Simulation summary

According to r2SCAN meta-GGA, Tl2Sr3Pb2F12 (No. 12) has a net moment of 0.00 μB/atom.

According to r2SCAN meta-GGA, Ir3Se8 (No. 148) has a net moment of 0.00 μB/atom.

At the r2SCAN+rVV10 level, copper antimony ditelluride (No. 186) shows a net moment of 0.00 μB/atom.

At the r2SCAN meta-GGA level, Ca2MnIrSi2 (No. 129) shows a net moment of 0.00 μB/atom.

According to r2SCAN meta-GGA, Hf2CoCuGe2 (No. 156) has a net moment of 0.00 μB/atom.

At the r2SCAN meta-GGA level, HeMg12 (No. 162) shows a net moment of 0.00 μB/atom.

According to r2SCAN+rVV10, CoSbSe (P21/c) has a net moment of 0.00 μB/atom.

According to r2SCAN meta-GGA, double perovskite barium yttrium tantalate (No. 225) has a net moment of 0.00 μB/atom.

At the DFT (PBE) level, KZrSe2 (No. 166) shows a net moment of 0.00 μB/atom.

At the r2SCAN meta-GGA level, CsMoTeO6 (C2) shows a net moment of 0.00 μB/atom.

According to r2SCAN meta-GGA, YRhIrSi2 (No. 129) has a net moment of 0.00 μB/atom.

According to HSE06+D3, ZrZnPN (No. 156) has a net moment of 0.00 μB/atom.